| Crystal | Symmetry | System | Functional | Result |
|---|---|---|---|---|
| AgCuCl2 | P3m1 | +2.4% biaxial strain in the (0001) plane | RPBE | strain energy 2.978 meV/atom; direction-averaged in-plane stress σip (positive for tension) 0.718 GPa |
| ordered MgSe0.5Te0.5 | R3m, no. 160 | - | PET-OMat-S (machine-learned potential) | Voigt–Reuss–Hill shear modulus 13.15 GPa; aggregate Young's modulus Y (VRH) 35.48 GPa; C11 60.70 GPa; C12 30.50 GPa; C13 26.37 GPa; C33 65.22 GPa |
| InWO3 (indium tungsten oxide) | Pm-3m, no. 221 | input structure in space group R3c | GGA-PBE | calculated Eg 0.00 eV |
| SnGe2SiO8 | Pm | - | rigid-ion Morse (force field) | volume per atom 9.7 Å³/atom |